DFT results

* a-In–Ga–Zn–O with cation ratio In:Ga:Zn = 1:2:1, O atom (bonded to 2 In and 1 Zn; 2.78 Å from the defect) at an O vacancy holding two H (charge 0; as two H on metals; the missing O was bonded to 1 Ga and 3 Zn; nearest metals Zn at 1.7 Å, Zn at 1.9 Å, Zn at 1.9 Å, Ga at 2.4 Å and In at 3.5 Å): LAK on r2SCAN geometries (remark: such values missed their lab check; a learned potential made the glass; includes a lasting rearrangement of the glass) quadrupole coupling C_Q of ¹⁷O 5.07 MHz